Simulation summary

A two-dimensional (2D) nanosheet of Zr2VS4Se2 was studied in DFT-LDA, where its electronic DOS in a window of about ±0.2 eV centered on the Fermi energy equals 0.505 states/eV per atom, its DOS spin polarization near EF equals 89.96 % and its highest spin moment of any atom equals 0.996 μB.
Within r2SCAN meta-GGA, MgRuP2 in R3m, rhombohedral (in the unit cell of CdRuP2) (remark: doubtful: the average over energy may be far from the value at the Fermi level itself, and can even change the other way) is found to have an electronic DOS in a window of about ±0.2 eV centered on the Fermi energy of 0.825 states/eV per atom.
Within DFT-LDA, MgZnSSe in P4/mmm, tetragonal (remark: doubtful) is found to have an electronic DOS in a window of about ±0.2 eV centered on the Fermi energy of 0.104 states/eV per atom.
RuCo in P3m1 (+0.8% uniaxial strain along [0001]) was studied in DFT (PBEsol), where its electronic DOS in a window of about ±0.2 eV centered on the Fermi energy equals 1.033 states/eV per atom, its DOS spin polarization near EF equals -11.03 %, its highest spin moment of any atom equals 1.417 μB, its E(ε) − E(0) equals 0.987 meV/atom and its uniaxial tensile stress (negative in compression) equals 3.440 GPa.